triclinic Cs2La3Th3Ge5Se7 in P1
functional: PBEsol
volume: 30.9 Å³ per atom

Rb4NaVWO4F8 in Pmm2
functional: HSE06
calculated least direct gap: 4.88 eV
calculated band gap with spin-orbit coupling: 4.80 eV

CsBi2CuSe4 in Cmc21, elements: metals
functional: r2SCAN+rVV10
energy of the cheapest swap of two unlike atoms: 1.55 eV

cubic Yb4Os7Ge6 in Im-3m
functional: r2SCAN
bulk modulus: 178 GPa

orthorhombic Cu9Al in Pmmn
functional: r2SCAN
formation energy: -0.02 eV per atom

monoclinic NaHoP4O12 in P2_1/c
functional: r2SCAN
shear modulus: 38 GPa
Young's modulus: 94 GPa

hexagonal Mg3Mo4N8(20-23) surface in P6_3/mmc
functional: r2SCAN
surface energy: 2.04 J/m²

monoclinic Ba3Th3Ni2Zn4Si6 in C2/m
functional: r2SCAN
formation energy: -0.59 eV per atom

trigonal SrMg2N2 in P-3m1
functional: SCAN
density: 3.84 g/cm³

cubic Cs2HgSe in Fm-3m, neutral V_Se
functional: r2SCAN+rVV10
change of the net moment by a vacancy: 0.00 μB

hexagonal CoMn3MoN5 in P6_3mc
functional: r2SCAN
formation energy: -0.46 eV per atom

T′-phase lanthanum cuprate
functional: r2SCAN
mean surface energy of the equilibrium shape: 0.95 J/m²
flatness of the equilibrium shape: 1.22
elongation of the equilibrium shape: 1
sphericity of the equilibrium shape: 0.91
formation energy of a 5 nm particle: -2.762 eV per atom

orthorhombic CaGaI3 in Pnma
functional: r2SCAN
bulk modulus: 9 GPa

monoclinic Li6YN3(100) surface in C2/m
functional: r2SCAN
surface energy: 0.38 J/m²

YBiO3 in R3c
functional: r2SCAN
density: 7.23 g/cm³
energy above competing phases: 65 meV/atom
cohesive energy: 5.52 eV/atom

tetragonal LaCuAs2(101) surface in P4/nmm
functional: r2SCAN+rVV10
surface energy: 1.14 J/m²

hexagonal YInS2 in P6_3/mmc, neutral V_S
functional: r2SCAN+rVV10
change of the net moment by a vacancy: 0.00 μB

monoclinic NdTiO3Cl in C2/m
functional: HSE06
remark: 4f levels left out
calculated band gap: 5.06 eV

CsGaSe2-mC64 in C2/c
functional: HSE06
calculated band gap: 2.88 eV

trigonal ScAlN2(10-12) surface in P3m1
functional: r2SCAN
surface energy: 1.86 J/m²

monoclinic LiAgZn4Al2O8 in Pc
functional: r2SCAN
density: 5.00 g/cm³
energy above competing phases: 48 meV/atom
cohesive energy: 4.57 eV/atom

Hf9Si8N16 in P63/mcm
functional: r2SCAN
volume: 12.5 Å³ per atom

tetragonal Ta4Re3Pd in P4/mmm
functional: r2SCAN
shear modulus: 115 GPa
Young's modulus: 303 GPa

orthorhombic Ba2Ga(001) surface in Pnma
functional: r2SCAN+rVV10
surface energy: 0.50 J/m²